Q: What does RPBE ΔSCF on r²SCAN+rVV10 geometries give for an Al atom (in C2H6Al; bonded to 2 C, and to O and 2 Ru of the surface) of reacted AlMe3 (split into C2H6Al (on O and Ru) and CH3 (on Ru)) on Ru(0001) surface with a 1/4 ML p(2×2) oxygen adlayer in hcp hollow sites (θ = 0.99 nm⁻²) (remark: its lab check passed, but had no case like this; its calibration, in a metal, may not carry over; other products may be lower)?
A: The Al 2p3/2 binding energy (referenced to the Fermi level, calibrated to one measured line) is 72.89 eV.

Q: What does r²SCAN+rVV10//rev-vdW-DF2 give for the reaction between adsorbed H2O and adsorbed Cl giving adsorbed HCl and adsorbed OH on Si-terminated C49-TiSi2(021) (indexed with a < c < b) (remark: the same calculation in rev-vdW-DF2 missed its lab check)?
A: The transition-state energy relative to the separately adsorbed reactants is 0.77 eV.

Q: What does HSE06 on r²SCAN+rVV10 geometries give for polar orthorhombic (Pca21) ZrO2 with Y on 6.25% of the cation sites and compensating vacancies on 1.56% of the O sites ((111) film at 0% biaxial strain, one quasi-random Zr30Y2O63 cell, uniform polarization reversal through the tetragonal structure) (remark: not checked against measurements)?
A: The ferroelectric switching energy barrier is 31.6 meV per formula unit.

Q: What does ωB97X-D3(BJ) give for the transition state of the gas-phase addition MoO2F2 + H2 → MoH(O)(OH)F2 (singlet path)?
A: The length of the breaking H–H bond is 1.11 Å, the MBO(H–H) for the bond being broken is 0.32, the distance between the Mo and H atoms of the bond being made is 1.85 Å, the Mayer bond order of the forming Mo-H bond is 0.62, the distance between the H and O atoms of the bond being made is 1.21 Å and the Mayer bond order of the forming H-O bond is 0.42.

Task: estimate the ωB97X-D3(BJ) result for the transition state for the oxidative addition reaction NiCl2 + Si2H6 → Ni(SiH3)2Cl2 in the gas phase (reaction path with spin multiplicity 1) (remark: spin-contaminated).
Answer: imag. freq. (abs. value) 182 cm-1, Hirshfeld group charge Q of the atoms originating from the first reactant -0.27 e and magnitude of the net spin population on the first reactant's atoms 0.10

Task: estimate the rev-vdW-DF2 result for Cu in place of one Ni atom 0.2 Å below the Al/Ni-terminated NiAl(110) surface.
Answer: vertical offset of Cu above the highest atoms of the clean substrate -0.03 Å, off-site displacement of Cu 0.17 Å, nearest Cu–Al separation 2.54 Å, nearest Cu–Ni separation 2.86 Å, Bader charge of the copper atom -1.02 e and maximum relaxation distance of any host atom 0.06 Å

Task: estimate the HSE06 on r²SCAN geometries result for an O atom (bonded to 2 In and 1 Ga; 3.18 Å from the defect) at interstitial H (charge -1; as a hydroxyl; nearest metals Zn at 2.2 Å, Ga at 2.2 Å, Ga at 2.6 Å, Zn at 2.8 Å and In at 3.1 Å) in amorphous form of InGaZnO4 (remark: such values missed their lab check; a learned potential made the glass; metals trap two of the electrons, and in HSE06 such forms are almost never as stable as charge +1; includes a lasting rearrangement of the glass).
Answer: C_Q(¹⁷O) 5.55 MHz

Task: estimate the r²SCAN-D4//ωB97X-D3(BJ) result for gaseous O2CH (name: the neutral radical of the formato ligand) (remark: not checked against measurements).
Answer: vertical ionization potential 11.87 eV, adiabatic ionization energy (rearranged cation) 7.80 eV, vertical EA 2.91 eV and anion vertical electron detachment energy (VEDE) 3.43 eV

Task: estimate the DFT (PBEsol) result for the band of the bend of SiH bonded to three Si (4 modes per cell) at the reacting site after the step H* + H* → H2(g) (with one atom from each of two neighbouring top atoms that aren't dimerised (SiH-H and SiH-H); each site atom also has an outer H) on H-capped (001) face of silicon with 2×1 periodicity (cell area 2.4 nm²) (remark: not checked against measurements; the product may have lower forms).
Answer: IR intensity per cell with the field normal to the surface 0.3 km/mol

Q: What does optB86b-vdW give for SnS2 on GaS (antiparallel heterobilayer, AbbA CbA stacking) (stacking listed bottom to top, anions in uppercase, layers strained to a common in-plane lattice constant) (remark: not checked against measurements)?
A: The electrostatic potential step Δφ across the slab (vacuum above minus below) is -41.5 mV, the ω_shear (rigid layers) is 18.3 cm-1 and the LB mode frequency (rigid-layer approximation) is 30.8 cm-1.

Task: estimate the PBEsol with a finer k-mesh on r²SCAN+rVV10 geometries result for an orthorhombic (Pca2_1) HfO2(001) ferroelectric capacitor with Nb(110) electrodes at zero bias (single-domain ferroelectric 8 cation planes thick, misfit taken up by straining bcc Nb, abrupt interfaces, taking P = 0 for cubic fluorite) (remark: the same calculation in r2SCAN+rVV10 missed its lab check; includes any change in the interface's bonding).
Answer: ΔΦB for electrons (P away from electrode − P toward electrode) -0.20 eV

Q: What does transition-state theory on optB88-vdW//r²SCAN+rVV10 give for the reaction Mo(CO)6 → Mo(CO)5* + CO* at a full inhibitor layer of bis(dimethylamino)dimethylsilane (bound by SiMe2(NMe2)2 → SiC4H12N* + C2H6N*; 1.3 per nm²), less one molecule per cell, on bare W(110) (1.48 nm² cell, gas at 10 Pa) (remark: not checked against measurements; an unconfirmed saddle; with estimated vibrations)?
A: The log10 of the forward rate constant from the adsorbed state (s⁻¹) at 250 °C is 12.1.

Task: estimate the r2SCAN meta-GGA result for a Ga atom (bonded to 4 O; 3.63 Å from the defect) at an O vacancy holding one H (charge -1; as H on metal; the missing O was bonded to 1 In and 2 Ga; nearest metals Ga at 1.6 Å, Ga at 2.2 Å, In at 2.5 Å, Ga at 2.7 Å and Ga at 3.5 Å) in amorphous In-Ga-Zn oxide (In:Ga:Zn = 2:3:1) (remark: not checked against measurements; a learned potential made the glass; it may ionize in a larger cell; metals trap two of the electrons, and in HSE06 such forms are almost never as stable as charge +1; without the cell's charged background, about 0.2 eV higher per unit of positive charge; with the core hole its sign may differ).
Answer: ΔEB(Ga 1s, initial state) with respect to the pristine-film Ga average -0.02 eV and initial-state ΔBE(Ga 1s) vs. the same atom without the defect -0.03 eV

Q: What does HSE06 hybrid DFT give for aluminum-doped ZrO2, monoclinic P21/c polymorph, 18.8% cation-site substitution, 4.69% of O sites vacant as compensation (zero external stress, random alloy modelled by one Zr26Al6O61 SQS)?
A: The direction-averaged clamped-strain static permittivity is 19.4, the minimum principal static dielectric constant (clamped, constant strain) is 17.3, the median principal value of the static relative permittivity tensor, constant strain is 20.0 and the largest principal low-frequency dielectric constant, clamped (fixed strain) is 20.8.

Task: estimate the rev-vdW-DF2//r²SCAN+rVV10 result for the reaction O-H* + Ru(tmm)(CO)3 → O-Ru(CO)3(tmm·H)* (Ru(tmm)(CO)3 = tricarbonyl(trimethylenemethane)ruthenium) at a full inhibitor layer of pivalic acid (bound by tBuCOOH + OH* → C5H9O2* + H2O; 2.8 per nm²) on a-SiO2 (4.1 OH/nm²) (1.45 nm² supercell) (remark: not checked against measurements; one patch of a glass that a learned potential made; the slab has a lower form).
Answer: TS energy relative to separated reactants 1.79 eV, activation energy from the adsorbed state 2.34 eV, ΔETS, inhibited minus uninhibited surface, each at its best site 1.55 eV and ΔE_rxn (separated reactants → adsorbed products) 0.64 eV

Task: estimate the r²SCAN+rVV10//rev-vdW-DF2 result for AlI* on Al-terminated Al3Ta(110) (remark: the same calculation in rev-vdW-DF2 missed its lab check on binding energies; the surface itself rearranges; some starts fell apart, so it may be short-lived).
Answer: ΔG_ads (harmonic approximation, 200 °C, 10 Pa) -0.75 eV, ΔG_ads (harmonic approximation, 300 °C, 10 Pa) -0.51 eV and ΔG_ads (harmonic approximation, 400 °C, 10 Pa) -0.26 eV

Task: estimate the LAK on r²SCAN geometries result for 4H-SiC (space group P6₃mc) in which Al replaces 6.25% of the C atoms (3.0×10²¹ cm⁻³) (dopants: neutral and periodic, site: hexagonal, neighbors: 4 Si, lattice: undoped r2SCAN, site symmetry: 3m, SOC: off) (remark: not checked against measurements; another form is close in energy, and other methods may prefer it).
Answer: doping-induced valence band edge shift (aligned at the host cores) -0.273 eV, fraction of spectral weight preserved at the valence band edge 70 %, Al character at the top of the valence band 0.3 % and VBM spin splitting (minority − majority) 0.008 eV

Q: What does HSE06 + one-dimensional multiphonon theory give for Cd on Si's site in β-Si3N4 (P63/m) (net spin 1 μB at charge -1 and 0 μB at charge -2) (remark: from an extrapolated curve; such values missed their lab check badly, and real capture can be far faster)?
A: The direct NMP hole capture cross section, 300 K, charge state -2 is 1.2e-14 cm², the direct NMP hole capture cross section, 150 K, charge state -2 is 1.8e-14 cm², the direct NMP hole capture cross section, 450 K, charge state -2 is 1.1e-14 cm², the hole capture coefficient Cp at 300 K by direct multiphonon capture, initial charge state -2 is 1.3e-07 cm³/s and the Ea of the hole-capture cross-section σp(T) around 300 K (initial charge state q = -2) is -0.01 eV.

Task: estimate the DFT (PBEsol) result for polar orthorhombic (Pca21) ZrO2 with N on 3.12% of the anion sites and F on 3.12% of the anion sites (stress-free, Zr32O60N2F2 cell).
Answer: direction-averaged clamped-strain static permittivity 25.8, εaa(0) at fixed strain, a being the long axis 22.5, static relative permittivity εr along the b axis at constant strain 27.3 and static dielectric constant parallel to the polarization axis c at constant strain 27.5

Q: What does r²SCAN-D4//PBE0-D3(BJ) give for the gas-phase reaction Rh(allyl)(chd) → Rh(allyl) + chd (chd: 1,3-cyclohexadiene) (remark: not checked against measurements)?
A: The bond strength as the dissociation enthalpy at T = 298 K is 259.7 kJ/mol.

Q: What does RPBE//r²SCAN+rVV10 give for the etch step CH2F2(g) → CH2F (on 1 O) + F (on 1 Al) (CH2F2 breaking its C-F bond) on bare α-Al2O3(0001) slab (1.37 nm² surface cell) (remark: not checked against measurements)?
A: The activation barrier relative to the adsorbed reactants is 0.82 eV, the barrier height relative to the separated reactants is 0.51 eV and the energy barrier for the reverse reaction is 1.74 eV.

Q: What does r2SCAN meta-GGA give for an O atom (bonded to 2 In and 2 Ga; 2.61 Å from the defect) at interstitial H (charge -1; as a hydroxyl; nearest metals Zn at 2.3 Å, Ga at 2.5 Å, In at 2.7 Å, In at 2.7 Å and In at 2.7 Å) in amorphous mixed oxide of indium, gallium and zinc in the atomic proportions 3:2:1 (remark: such values missed their lab check; a learned potential made the glass; it may ionize in a larger cell; metals trap two of the electrons, and in HSE06 such forms are almost never as stable as charge +1; includes a lasting rearrangement of the glass)?
A: The C_Q(¹⁷O) is 3.67 MHz and the asymmetry ηQ of the quadrupole coupling tensor is 0.46.

Q: What does ωB97M-V//ωB97X-D3(BJ) give for the dissociation of SOF⁻ into SF and O⁻ in the gas phase (remark: not checked against measurements)?
A: The ΔE of dissociation at 0 K is 5.24 eV.

Task: estimate the CCSD(T)//ωB97X-D3(BJ) result for the gas-phase dissociative electron attachment e⁻ + AlH(NMe3) → Al(NMe3) + H⁻ (remark: not checked against measurements).
Answer: thermochemical onset at 0 K 2.43 eV

Q: What does r2SCAN meta-GGA give for an O atom (bonded to 2 In and 2 Ga; to 1 In and 2 Ga without the defect; 3.84 Å from the defect) at interstitial H (charge -1; as a hydroxyl; nearest metals In at 2.5 Å, In at 2.7 Å, Zn at 2.8 Å, Zn at 2.8 Å and In at 2.9 Å) in amorphous In-Ga-Zn oxide (In:Ga:Zn = 2:1:1) (remark: such values missed their lab check; a learned potential made the glass; the structure isn't a minimum in HSE06; metals trap two of the electrons, and in HSE06 such forms are almost never as stable as charge +1; includes a lasting rearrangement of the glass)?
A: The C_Q(¹⁷O) is 2.53 MHz and the asymmetry ηQ of the quadrupole coupling tensor is 0.64.

Q: What does PBEsol + Boltzmann transport with a constant mean free path give for Nb2AlC MAX phase (structure optimized with r2SCAN) (remark: the same calculation in r2SCAN missed its lab check; so anisotropic that a polycrystal's value can lie far from the mean)?
A: The Hall carrier density at 295 K from the absolute value of the average Hall coefficient is 3.55 ×10²² cm⁻³ and the 295 K Hall mobility per nm of MFP is 1.32 cm² V⁻¹ s⁻¹.

Task: estimate the rev-vdW-DF2 result for bond scission in C2H6* yielding C2H5* + H* on hexagonal MoSi2(10-11) terminated by Si atoms (remark: not checked against measurements).
Answer: reaction energy with each species adsorbed separately -0.31 eV

Task: estimate the RPBE on rescaled r²SCAN geometries result for a freestanding (112) thin film (t = 0.46 nm) of Al3Ti (I4/mmm) (D022 structure, 2 atomic layers) (remark: functionals differ widely on its moments).
Answer: g(EF), electronic density of states per atom at the Fermi level 0.356 states/(eV atom)

Task: estimate the r²SCAN-D4//ωB97X-D3(BJ) result for the gas-phase dissociative ionization e⁻ + SiH2(NCMe) → SiH2⁺ + MeCN + 2 e⁻ (NCMe: acetonitrile) (remark: not checked against measurements).
Answer: thermochemical onset at 0 K 10.02 eV

Q: What does HSE06 ΔSCF on r²SCAN+rVV10 geometries give for a C atom (bonded to 3 H and In, and to Hf of the surface) of intact adsorbed InMe3 on hydroxylated monoclinic HfO2(-111) surface (2.3 terminal OH/nm², 2.3 bridging OH/nm²) (θ = 0.76 nm⁻²) (remark: its lab check passed, but had no case like this)?
A: The C 1s core-electron binding energy (CEBE) from the adsorbate-free substrate's vacuum level on a scale anchored to one measured line is 288.51 eV.

Task: estimate the ωB97M-V//ωB97X-D3(BJ) result for gaseous Ni(CO)3(CNMe) (name: tricarbonyl(methyl isocyanide)nickel) (remark: not checked against measurements; the double hybrid and the other functionals disagree).
Answer: vertical ionization potential 7.43 eV

Task: estimate the ωB97M-V/C-PCM//B3LYP-D4 result for Si–N bond cleavage by HF together with H3O⁺ in the silicon nitride cluster model Si(NH2)2(OH)-NH2 in aqueous solution (3 additional explicit water molecules, 1 M preassociated etchant, associative pathway) (remark: this method missed its lab check; another path, with a much lower barrier, may be taken instead; ωB97M-V's Si-N barriers are far below those from measured etch rates).
Answer: effective activation Gibbs energy at 25 °C (maximum rise above the lowest preceding minimum, reactants included) 43.3 kJ/mol and log10 of the pseudo-first-order Eyring rate constant per bond in s⁻¹ at 25 °C and 1 mol/L preassociated etchant 5.2